Computed values

According to PBEsol, Ti$_{3}$TaMg$_{2}$C$_{2}$ in P3m1 has a V/N of 15.2 Å³/atom.
According to MEAM (force field), CoNi$_{5}$ in P2/m (+1.5% (100) biaxial strain) has a V/N of 11.2 Å³/atom.